Relaxed structures from a DFT study of B on Ga's site at the As core of the perfect 60° dislocation in GaAs (F-43m)

They can include metastable forms and reference structures, such as a clean host or a free molecule. Learned potentials proposed many of the starting structures, and made any amorphous part.

The defect in the dipole's cell (As288BGa287), relaxed in r2SCAN:
576
Lattice="18.9511 -19.7375 -0.8986 22.6495 19.7375 0.508 0 0 16.0337" pbc="T T T"
As 24.828 -0.44 -0.229
As 23.019 -3.713 0.012
Ga 18.339 -2.878 0
Ga 25.325 -2.879 0.014
Ga 23.184 -6.178 0.142
As 16.099 -3.74 0.085
As 20.621 -16.861 0.21
Ga 23 -16.037 0.205
As 23.194 -13.568 0.235
Ga 25.565 -12.78 0.25
As 25.61 -10.288 0.231
Ga 20.93 -9.455 0.223
As 20.876 -6.993 0.164
As 27.963 -6.948 0.207
Ga 16.268 -6.184 0.224
As 30.336 -3.448 0.189
Ga 16.117 -16.032 0.269
As 16.276 -13.577 0.327
Ga 18.581 -12.738 0.266
As 18.624 -10.281 0.267
Ga 27.962 -9.475 0.272
Ga 30.299 -6.008 0.273
Ga 14.07 -9.468 0.388
As 14.011 -7.044 0.393
Ga 11.642 -2.99 0.405
As 11.108 -0.62 0.399
As 11.788 -10.28 0.513
Ga 32.871 -2.744 0.495
Ga 9.478 -6.356 0.621
As 7.166 -7.043 0.725
As 9.474 -3.974 0.745
As 40.411 -0.437 0.664
As 33.495 -0.321 0.739
Ga 35.906 0.446 0.694
As 36.455 2.87 0.839
Ga 5.156 -2.862 0.875
Ga 1.181 0.441 1.047
Ga 32.138 3.973 1.01
Ga 34.447 7.051 0.962
As 5.663 -0.453 1.068
Ga 8.047 0.391 1.058
As 8.832 2.709 1.111
As 29.902 3.113 1.145
As 32.135 6.362 1.062
Ga 27.569 7.08 1.241
Ga 29.82 10.288 1.165
B 12.006 3.731 1.302
As 11.432 5.777 1.264
Ga 13.713 6.903 1.335
As 13.665 9.423 1.279
As 27.529 9.5 1.258
Ga 25.332 13.589 1.341
Ga 25.452 3.743 1.412
As 18.428 6.159 1.41
As 25.322 6.189 1.354
Ga 20.731 6.988 1.405
As 20.68 9.447 1.378
Ga 16.011 10.262 1.351
Ga 22.983 10.284 1.352
As 23.029 12.739 1.381
As 16.062 12.751 1.355
Ga 18.423 13.554 1.398
As 25.492 16.038 1.419
As 14.481 -0.538 1.539
As 16.3 2.845 1.47
As 23.218 2.858 1.504
Ga 18.597 3.696 1.497
As 18.614 16.019 1.459
Ga 20.988 16.864 1.466
Ga 16.708 0.395 1.672
Ga 23.627 0.418 1.732
As 21.371 -0.442 1.751
As 28.277 -0.363 1.771
As 19.524 -3.717 2.025
Ga 21.8 -2.885 1.987
As 26.608 -3.671 2.063
Ga 14.938 -2.933 2.08
Ga 28.949 -2.779 2.121
Ga 30.268 0.905 2.064
Ga 19.525 -16.022 2.224
Ga 22.044 -12.74 2.238
As 22.095 -10.273 2.229
Ga 24.427 -9.463 2.223
As 17.421 -7.006 2.229
As 24.392 -6.986 2.162
Ga 19.702 -6.172 2.16
Ga 26.721 -6.155 2.185
As 17.189 -16.881 2.261
As 19.71 -13.563 2.263
Ga 15.183 -12.722 2.346
As 29.137 -10.395 2.272
Ga 17.485 -9.454 2.277
As 31.475 -6.907 2.307
As 15.2 -10.287 2.376
Ga 12.869 -6.243 2.415
As 12.744 -3.825 2.395
Ga 10.644 -9.509 2.54
Ga 33.851 -6.131 2.455
As 34.009 -3.644 2.505
As 10.617 -7.11 2.599
Ga 36.445 -2.864 2.57
As 36.959 -0.432 2.688
Ga 39.341 0.423 2.679
Ga 6.079 -6.199 2.754
Ga 8.461 -3.072 2.787
Ga 32.568 0.732 2.787
As 6.161 -3.77 2.851
Ga 35.461 3.794 2.863
As 35.542 6.217 2.944
As 2.247 -0.417 3.048
As 33.17 3.087 2.982
As 9.028 -0.7 3.065
Ga 4.621 0.433 3.074
As 12.647 2.849 3.103
As 5.165 2.853 3.109
Ga 7.621 3.559 3.052
As 7.768 6.064 3.145
Ga 31.002 7.122 3.089
As 30.97 9.524 3.147
Ga 28.763 3.908 3.167
As 28.724 6.315 3.228
Ga 10.169 6.779 3.225
Ga 13.098 0.291 3.317
As 24.121 9.459 3.349
Ga 12.486 10.295 3.258
Ga 26.402 10.311 3.279
As 26.431 12.746 3.328
As 26.602 2.912 3.423
Ga 15.037 3.657 3.416
As 14.92 6.133 3.371
As 21.896 6.161 3.415
Ga 17.243 6.977 3.407
Ga 24.173 7.01 3.363
As 17.193 9.449 3.366
Ga 19.521 10.268 3.382
As 19.574 12.732 3.4
Ga 21.903 13.566 3.395
Ga 24.424 16.889 3.44
As 19.784 2.858 3.529
Ga 22.056 3.705 3.497
As 22.09 16.023 3.461
As 17.909 -0.443 3.726
Ga 20.17 0.41 3.717
Ga 27.048 0.495 3.723
As 24.829 -0.439 3.78
As 23.019 -3.713 4.022
Ga 18.343 -2.879 4.007
Ga 25.326 -2.879 4.022
Ga 23.184 -6.178 4.15
As 16.105 -3.747 4.102
As 20.628 -16.86 4.223
Ga 23.008 -16.032 4.214
As 23.196 -13.565 4.24
Ga 25.57 -12.786 4.243
As 25.612 -10.293 4.233
Ga 20.931 -9.454 4.231
As 20.877 -6.993 4.173
As 27.965 -6.954 4.207
Ga 16.271 -6.188 4.236
As 30.336 -3.448 4.196
Ga 16.117 -16.031 4.279
As 16.276 -13.576 4.336
Ga 18.582 -12.737 4.275
As 18.625 -10.281 4.277
Ga 27.966 -9.486 4.261
Ga 30.299 -6.008 4.278
Ga 14.071 -9.468 4.395
As 14.012 -7.044 4.398
Ga 11.649 -2.966 4.418
As 11.125 -0.576 4.363
As 11.788 -10.281 4.52
Ga 32.872 -2.744 4.503
Ga 9.484 -6.343 4.63
As 7.172 -7.036 4.734
As 9.48 -3.957 4.748
As 40.413 -0.435 4.675
As 33.495 -0.32 4.747
Ga 35.906 0.447 4.703
As 36.456 2.87 4.848
Ga 5.168 -2.854 4.881
Ga 32.138 3.973 5.017
Ga 34.448 7.05 4.97
As 5.7 -0.439 5.075
Ga 8.13 0.332 5.065
Ga 1.183 0.442 5.059
As 8.801 2.751 5.106
As 32.135 6.362 5.07
As 29.902 3.113 5.153
Ga 11.323 3.482 5.187
Ga 29.823 10.293 5.173
As 11.332 6.008 5.277
Ga 13.67 6.926 5.343
Ga 27.571 7.082 5.25
As 13.665 9.442 5.286
As 27.532 9.502 5.267
Ga 25.334 13.591 5.348
Ga 25.453 3.744 5.423
As 18.422 6.153 5.425
As 25.324 6.189 5.363
Ga 20.727 6.983 5.416
As 20.677 9.444 5.387
Ga 16.009 10.272 5.36
Ga 22.981 10.283 5.361
As 23.03 12.739 5.389
As 16.065 12.759 5.364
Ga 18.425 13.557 5.407
As 25.501 16.042 5.427
As 14.421 -0.521 5.508
As 16.253 2.834 5.473
As 23.219 2.858 5.517
Ga 18.56 3.687 5.499
As 18.616 16.021 5.468
Ga 20.99 16.865 5.476
Ga 16.66 0.38 5.673
Ga 23.627 0.417 5.743
As 21.37 -0.442 5.763
As 28.276 -0.363 5.78
As 19.522 -3.715 6.036
Ga 21.799 -2.885 5.997
As 26.609 -3.672 6.069
Ga 14.927 -2.904 6.075
Ga 28.95 -2.779 6.129
Ga 30.267 0.905 6.073
Ga 19.528 -16.02 6.234
Ga 22.047 -12.737 6.246
As 22.097 -10.271 6.237
Ga 24.43 -9.464 6.23
As 17.423 -7.007 6.241
As 24.393 -6.986 6.169
Ga 19.702 -6.17 6.17
Ga 26.723 -6.157 6.189
As 17.192 -16.88 6.27
As 19.712 -13.56 6.272
As 29.124 -10.328 6.305
Ga 17.486 -9.453 6.287
As 31.478 -6.894 6.317
Ga 15.183 -12.721 6.354
As 15.201 -10.286 6.383
Ga 12.87 -6.244 6.418
As 12.745 -3.826 6.401
Ga 10.643 -9.509 6.547
Ga 33.854 -6.124 6.464
As 34.011 -3.639 6.514
As 10.616 -7.11 6.605
Ga 36.447 -2.862 6.579
As 36.961 -0.43 6.697
Ga 39.343 0.424 6.688
Ga 6.077 -6.202 6.762
Ga 8.458 -3.085 6.798
Ga 32.567 0.732 6.795
As 6.157 -3.772 6.861
Ga 35.459 3.795 6.871
As 33.17 3.088 6.99
As 35.542 6.217 6.952
As 9.042 -0.719 7.099
As 2.263 -0.414 7.053
Ga 4.644 0.435 7.079
As 5.203 2.862 7.109
Ga 7.66 3.613 7.129
Ga 31.002 7.122 7.097
Ga 28.763 3.907 7.175
As 7.763 6.105 7.167
As 28.724 6.315 7.237
As 30.97 9.523 7.155
As 12.654 2.705 7.264
Ga 10.137 6.885 7.254
Ga 12.491 10.313 7.269
Ga 26.4 10.31 7.287
As 26.429 12.745 7.336
Ga 13.141 0.237 7.412
As 26.602 2.911 7.433
Ga 14.974 3.633 7.427
As 14.887 6.12 7.369
As 21.893 6.159 7.424
Ga 17.214 6.966 7.41
Ga 24.171 7.008 7.371
As 17.185 9.443 7.372
As 24.119 9.457 7.357
Ga 19.515 10.264 7.39
As 19.573 12.73 7.407
Ga 21.903 13.566 7.403
Ga 24.43 16.891 7.447
As 19.765 2.858 7.532
Ga 22.041 3.702 7.502
As 22.094 16.024 7.468
As 17.892 -0.442 7.727
Ga 20.155 0.41 7.721
Ga 27.047 0.493 7.733
As 24.829 -0.442 7.79
As 23.019 -3.714 8.032
Ga 18.333 -2.876 8.017
Ga 25.327 -2.883 8.032
As 16.094 -3.739 8.102
As 20.642 -16.858 8.226
Ga 23.029 -16.031 8.221
As 25.611 -10.283 8.248
Ga 20.932 -9.453 8.24
As 20.877 -6.991 8.183
As 27.962 -6.93 8.225
Ga 16.266 -6.181 8.242
Ga 23.186 -6.179 8.16
As 30.337 -3.442 8.206
Ga 16.114 -16.029 8.285
As 16.277 -13.574 8.344
As 23.192 -13.562 8.252
Ga 25.557 -12.774 8.268
Ga 18.583 -12.734 8.284
As 18.625 -10.277 8.287
Ga 27.955 -9.447 8.289
Ga 30.302 -5.999 8.29
Ga 14.07 -9.468 8.402
As 14.01 -7.044 8.404
Ga 11.64 -3.005 8.433
As 11.135 -0.629 8.396
As 11.787 -10.28 8.528
Ga 32.873 -2.741 8.512
Ga 9.476 -6.36 8.638
As 7.164 -7.045 8.742
As 40.419 -0.435 8.681
Ga 35.905 0.448 8.711
As 9.468 -3.978 8.76
As 33.495 -0.318 8.755
Ga 5.168 -2.855 8.892
As 36.454 2.872 8.855
Ga 32.138 3.973 9.026
Ga 34.447 7.051 8.978
As 5.701 -0.439 9.088
Ga 8.128 0.329 9.084
Ga 1.193 0.444 9.064
As 32.135 6.362 9.078
As 8.816 2.741 9.152
As 29.903 3.112 9.161
Ga 29.819 10.286 9.181
Ga 11.349 3.436 9.278
As 11.322 5.991 9.269
Ga 13.655 6.922 9.346
Ga 27.569 7.078 9.258
As 13.663 9.442 9.294
As 27.528 9.498 9.275
Ga 25.447 3.741 9.429
As 18.413 6.152 9.426
As 25.322 6.187 9.371
Ga 20.719 6.982 9.421
As 20.675 9.443 9.394
Ga 16.007 10.271 9.367
Ga 22.979 10.282 9.368
As 23.03 12.739 9.397
As 16.065 12.759 9.372
Ga 18.425 13.557 9.414
Ga 25.334 13.591 9.357
As 25.5 16.042 9.436
As 16.24 2.837 9.482
As 23.212 2.856 9.521
Ga 18.547 3.686 9.51
As 18.618 16.022 9.475
Ga 20.993 16.866 9.483
As 14.432 -0.53 9.565
Ga 16.665 0.388 9.684
Ga 23.62 0.415 9.748
As 21.361 -0.442 9.768
As 28.277 -0.364 9.789
As 19.517 -3.713 10.044
Ga 21.795 -2.884 10.005
As 26.609 -3.671 10.084
Ga 14.927 -2.913 10.09
Ga 28.951 -2.78 10.14
Ga 30.268 0.904 10.082
Ga 19.526 -16.02 10.233
As 22.097 -10.27 10.247
Ga 24.43 -9.463 10.245
As 24.393 -6.986 10.182
Ga 19.699 -6.168 10.178
Ga 26.723 -6.155 10.211
As 17.19 -16.879 10.273
As 19.712 -13.561 10.28
Ga 22.046 -12.736 10.26
As 29.124 -10.328 10.312
Ga 17.483 -9.447 10.296
As 17.416 -6.997 10.251
As 31.478 -6.894 10.326
Ga 15.183 -12.72 10.362
As 15.2 -10.285 10.391
Ga 12.869 -6.254 10.428
As 12.746 -3.842 10.415
Ga 33.854 -6.124 10.471
As 34.011 -3.639 10.522
Ga 10.642 -9.513 10.556
As 10.614 -7.116 10.615
Ga 36.447 -2.862 10.585
As 36.96 -0.43 10.703
Ga 39.342 0.424 10.691
Ga 6.075 -6.204 10.771
Ga 8.456 -3.09 10.808
Ga 32.568 0.732 10.805
As 6.155 -3.774 10.872
Ga 35.46 3.795 10.88
As 33.17 3.088 10.999
As 35.542 6.218 10.96
As 9.039 -0.724 11.113
As 2.263 -0.414 11.062
Ga 4.645 0.434 11.095
As 5.202 2.861 11.125
Ga 31.001 7.12 11.106
Ga 7.659 3.611 11.164
Ga 28.762 3.906 11.182
As 7.762 6.104 11.18
As 28.723 6.313 11.245
Ga 10.137 6.884 11.243
As 30.969 9.521 11.163
Ga 12.491 10.313 11.277
Ga 26.399 10.309 11.295
As 26.427 12.743 11.345
As 12.654 2.71 11.383
As 26.601 2.911 11.438
Ga 14.977 3.636 11.449
As 14.888 6.122 11.371
As 21.893 6.159 11.428
Ga 17.215 6.968 11.415
Ga 24.17 7.008 11.378
As 17.186 9.444 11.38
As 24.119 9.456 11.365
Ga 19.515 10.265 11.398
As 19.573 12.73 11.416
Ga 21.903 13.566 11.411
Ga 13.141 0.245 11.462
As 19.763 2.859 11.539
Ga 22.041 3.702 11.51
As 22.094 16.024 11.477
Ga 24.43 16.891 11.456
As 17.892 -0.439 11.739
Ga 20.156 0.411 11.732
Ga 27.046 0.494 11.739
As 24.827 -0.44 11.795
As 23.018 -3.713 12.038
Ga 18.332 -2.874 12.027
Ga 25.324 -2.879 12.041
As 16.087 -3.724 12.125
As 20.623 -16.86 12.228
Ga 23 -16.031 12.223
Ga 20.93 -9.453 12.249
As 20.875 -6.992 12.19
As 27.965 -6.953 12.242
Ga 23.183 -6.178 12.168
As 30.336 -3.448 12.216
Ga 16.117 -16.031 12.292
As 23.194 -13.564 12.263
Ga 25.567 -12.784 12.29
Ga 18.581 -12.737 12.291
As 18.624 -10.279 12.293
As 25.612 -10.291 12.262
Ga 27.965 -9.484 12.315
Ga 16.261 -6.171 12.257
Ga 30.299 -6.008 12.303
As 16.276 -13.575 12.352
Ga 14.071 -9.47 12.412
As 14.011 -7.047 12.416
Ga 11.637 -3.01 12.439
As 11.128 -0.637 12.414
As 11.788 -10.281 12.537
Ga 32.872 -2.744 12.521
Ga 9.475 -6.363 12.647
As 40.412 -0.435 12.686
Ga 35.906 0.447 12.719
As 7.163 -7.047 12.75
As 9.466 -3.982 12.771
As 33.495 -0.32 12.764
Ga 5.167 -2.854 12.903
As 36.455 2.871 12.863
Ga 32.138 3.973 13.035
Ga 34.448 7.05 12.987
As 5.702 -0.44 13.101
Ga 8.137 0.332 13.103
Ga 1.182 0.441 13.067
As 32.135 6.362 13.087
As 8.798 2.75 13.196
As 29.902 3.112 13.17
Ga 29.818 10.284 13.189
As 11.334 6.005 13.263
Ga 27.568 7.078 13.266
As 13.665 9.443 13.302
As 27.527 9.497 13.283
Ga 11.327 3.479 13.375
Ga 25.451 3.742 13.436
As 18.422 6.156 13.43
As 25.321 6.187 13.378
Ga 13.672 6.927 13.353
Ga 20.727 6.985 13.427
As 20.678 9.445 13.402
Ga 16.009 10.273 13.375
Ga 22.981 10.284 13.377
As 23.03 12.739 13.406
As 16.065 12.759 13.38
Ga 18.425 13.558 13.422
Ga 25.334 13.591 13.366
As 25.5 16.042 13.445
As 16.253 2.841 13.494
As 23.217 2.857 13.526
Ga 18.56 3.692 13.523
As 18.616 16.021 13.483
Ga 20.99 16.865 13.49
As 14.415 -0.478 13.615
Ga 16.671 0.392 13.699
As 21.369 -0.443 13.773
As 28.277 -0.364 13.796
Ga 23.625 0.417 13.756
Ga 21.797 -2.885 14.012
As 19.52 -3.714 14.05
As 26.608 -3.67 14.089
Ga 14.915 -2.885 14.113
Ga 28.949 -2.779 14.147
Ga 30.268 0.904 14.089
Ga 19.524 -16.022 14.245
As 24.391 -6.986 14.188
Ga 19.7 -6.17 14.186
Ga 26.721 -6.154 14.215
As 17.189 -16.881 14.283
As 19.71 -13.563 14.287
Ga 22.044 -12.74 14.267
As 29.135 -10.396 14.345
As 22.095 -10.273 14.255
Ga 17.484 -9.452 14.302
Ga 24.426 -9.463 14.252
As 17.419 -7.004 14.254
As 31.475 -6.909 14.337
Ga 15.183 -12.722 14.372
As 15.199 -10.286 14.402
Ga 12.872 -6.252 14.438
As 12.746 -3.838 14.422
Ga 33.85 -6.132 14.481
As 34.009 -3.645 14.531
Ga 10.643 -9.512 14.565
As 10.616 -7.113 14.624
Ga 36.445 -2.865 14.594
As 36.96 -0.433 14.712
Ga 39.341 0.423 14.701
Ga 6.076 -6.204 14.779
Ga 8.457 -3.086 14.818
Ga 32.567 0.731 14.813
As 6.155 -3.775 14.881
Ga 35.46 3.794 14.888
As 33.17 3.087 15.007
As 35.541 6.217 14.97
As 9.01 -0.719 15.145
As 2.245 -0.418 15.067
Ga 4.617 0.431 15.094
As 5.151 2.853 15.119
Ga 31.001 7.121 15.114
Ga 7.596 3.558 15.225
Ga 28.762 3.907 15.192
As 7.76 6.063 15.198
As 30.969 9.522 15.172
As 28.723 6.314 15.253
Ga 10.161 6.775 15.273
Ga 12.485 10.292 15.289
Ga 26.4 10.309 15.304
As 26.601 2.912 15.447
As 14.922 6.136 15.374
As 21.895 6.161 15.437
Ga 17.243 6.981 15.422
Ga 24.172 7.009 15.387
As 17.194 9.452 15.387
As 24.12 9.458 15.373
Ga 19.522 10.27 15.407
As 19.574 12.733 15.424
As 26.428 12.743 15.353
Ga 21.903 13.567 15.42
Ga 13.139 0.298 15.542
As 19.781 2.859 15.544
Ga 15.043 3.661 15.478
Ga 22.053 3.705 15.516
As 22.09 16.023 15.485
Ga 24.424 16.889 15.464
As 12.65 2.845 15.568
As 17.91 -0.442 15.743
Ga 20.17 0.41 15.737
Ga 27.047 0.494 15.748
